## ordered In0.5Al0.5Tl2Sb3 (Cm)
PBE results
average distance from the Tl site to its 4 nearest neighbors: 2.922 Å